Simulation summary

Formula, System, Method, Remark, Energy required to fully detach neutral O without re-optimisation of any atomic positions [eV]
clean Al(111) surface after addition of 14.5 O/nm², "recoil ejection of O from the surface, outermost O atom with 3 O-Al bonds to the surface, recoil along the outward surface normal, 0.83 nm² cell, 0 K", RPBE on r2SCAN geometries, the same calculation in r2SCAN missed its lab check on differences between elements' cohesive energies, 7.90